First-principles data

formula  space group  system  theory  computed E<sub>gap</sub> [eV]
SnAg2In  Fm-3m  at 12 GPa  GGA-PBE  0.00